Calculated properties

According to DFT (PBEsol), CaNiH3 (space group Pm-3m) has a calculated E_gap of 0.00 eV.